* GaInAsSb [R3m]: PBE density of states within about 0.2 eV of the Fermi energy 0.116 states/eV per atom
* iron diarsenide, (100) surface slab, around 10 angstroms thick, outermost arsenic swapped out for antimony: PBEsol density of states within about 0.2 eV of the Fermi energy 0.664 states/eV per atom, spin polarisation in the vicinity of the Fermi level -4.80 %, maximum site-projected spin moment 1.170 μ_B
* 1T-TiSe2 [P-3m1], sheet, 4 layers: LDA (VWN) density of states within about 0.2 eV of the Fermi energy 0.322 states/eV per atom
* CoNiGeSi(010) slab [Pmn2_1], t_film = 16.0 Å: PBE density of states within about 0.2 eV of the Fermi energy 0.644 states/eV per atom
* ZrGeSb [P4/nmm], (100) surface, 9.5 Å film: PBE (remark: doubtful) density of states within about 0.2 eV of the Fermi energy 0.571 states/eV per atom
* cobalt(001) slab [Fd-3m], t_film = 4.3 Å: PBE density of states within about 0.2 eV of the Fermi energy 1.385 states/eV per atom, spin polarisation in the vicinity of the Fermi level -80.43 %, maximum site-projected spin moment 1.895 μ_B
* Ti2GaAs3(11-20) slab [P-6m2], t_film = 7.2 Å: PBE density of states within about 0.2 eV of the Fermi energy 0.478 states/eV per atom
* NiPt [R-3m], (10-10) surface, 5.5 Å film: PBE density of states within about 0.2 eV of the Fermi energy 1.608 states/eV per atom, spin polarisation in the vicinity of the Fermi level -61.22 %, maximum site-projected spin moment 0.914 μ_B